| crystal | symmetry | system | theory | work function [eV] |
|---|---|---|---|---|
| IrPtGeSi | P2_1/m | (010) surface plane, 3.6 Å thick layer | DFT-PBEsol | 4.6 |